Calculated properties

TaNb5Ru6 (Immm) | r2SCAN | ρλ product along the least favorable axis: 19.4 ×10⁻¹⁶ Ω m²
C12H14O6 (P2_1/c) | r2SCAN+SOC | spin-orbit-induced spin splitting in the valence band: 0.00 meV | valence-band spin-splitting coefficient α: 0.00 eV Å | spin splitting of the conduction band: 0.00 meV | conduction-band spin-splitting constant α: 0.00 eV Å